Simulation summary

crystal & symmetry & case & theory & theoretical smallest direct gap [eV] \\
\hline
HfPt4S10 & C2/m & on the lattice of HfSn4S10 & r²SCAN+rVV10+SOC & 1.312 \\
Al2SiS & I-42d & +2% uniaxial strain along [100], other dimensions held & MS2 & 1.855 \\